We ran r2SCAN meta-GGA on trigonal PdRu$_{2}$O$_{6}$ (space group P321, #150) and found that its Fermi-level DOS projected onto Pd 4d orbitals (per eV per Pd atom) is 0.22, its Fermi-level DOS projected onto Ru 4d orbitals (per eV per Ru atom) is 0.80 and its Fermi-level DOS projected onto O 2p orbitals (per eV per O atom) is 0.18.